DFT results

We ran r2SCAN+rVV10 on Pna21 BiInO3(010) on F-43m CdS(110) and found that its work of separation is 1.15 J/m², its shortest distance across is 2.20 Å and its interface dipole is -1.08 eV. We ran a dielectric-dependent hybrid + spin-orbit coupling on a β-AlGaO₃/β-Al₁.₂₅Ga₀.₇₅O₃ heterostructure (substrate: β-Al₀.₂₅Ga₁.₇₅O₃(2̄01)) (remark: this method failed a lab check: barrier for holes) and found that its hole barrier from the first layer into the second is 0.108 eV. When Y₂O₄ (space group P3₁21, No. 152) is calculated with G0W0@r2SCAN (with r2SCAN's spin-orbit coupling added), the computed least direct gap by G0W0 with spin-orbit coupling is 6.76 eV and the computed excess of the least direct gap over the band gap by G0W0 with spin-orbit coupling is 0.20 eV. We ran r2SCAN+rVV10 on the AlNbO₄(110) [C2/m]/ZnTe(110) [F4̄3m] interface and found that its work of separation is 0.568 J/m², its shortest distance across is 2.02 Å and its interface dipole is -0.502 eV. We ran r2SCAN+rVV10 on the ZrN(100) [Fm3̄m]/BaS(100) [Fm3̄m] interface (remark: this method failed a lab check: work of separation) and found that its work of separation is 0.740 J/m². When Fm-3m Au(111) on P42/mnm TiO2(110) is calculated with r2SCAN+rVV10 (remark: this method failed a lab check: work of separation), the work of separation is 0.566 J/m². When an In₀.₈₁₂₅Ga₀.₁₈₇₅As/In₀.₃₁₂₅Al₀.₆₈₇₅As₀.₈₁₂₅Sb₀.₁₈₇₅ heterostructure (substrate: InAs(001)) is calculated with HSE06 + spin-orbit coupling, the electron barrier from the first layer into the second is 0.849 eV, the hole barrier from the first layer into the second is 0.0357 eV, the computed first layer's gap is 0.262 eV and the computed second layer's gap is 1.15 eV. We ran r2SCAN+rVV10 on the Pd(100) [Fm3̄m]/AlSb(100) [F4̄3m] interface and found that its shortest distance across is 2.36 Å and its interface dipole is -0.0278 eV.